r²SCAN+rVV10 gives Ag3 Br2 Cl6 Ta1 in #12 an electron density of states mass of 4.7 m_e, an effective density of conduction states at 300 K of 2.5e+20 per cm³, a distance to the next conduction band of 0.04 eV, a hole mass of 1.1 m_e, a hole density of states mass of 2.7 m_e and an effective density of valence states at 300 K of 1.1e+20 per cm³.
r²SCAN+rVV10 gives C12H15N5O5 in #2 an electron density of states mass of 6.0 m_e, an effective density of conduction states at 300 K of 3.7e+20 per cm³, a distance to the next conduction band of 0.07 eV, a hole mass of 9.2 m_e, a hole density of states mass of 7.7 m_e and an effective density of valence states at 300 K of 5.4e+20 per cm³.
r²SCAN+U predicts that Ba3 Cr1 O9 Zr2 in #12 has an electron density of states mass of 2.6 m_e, an effective density of conduction states at 300 K of 1e+20 per cm³, a distance to the next conduction band of its spin of 1.43 eV, a hole mass of 5.5 m_e, a hole density of states mass of 5.0 m_e and an effective density of valence states at 300 K of 2.8e+20 per cm³.
r²SCAN predicts that LiGe2N3 in Cmc21 has an electron density of states mass of 0.32 m_e, an effective density of conduction states at 300 K of 4.4e+18 per cm³, a distance to the next conduction band of 1.86 eV, a hole mass of 2.3 m_e, a hole density of states mass of 4.2 m_e and an effective density of valence states at 300 K of 2.1e+20 per cm³.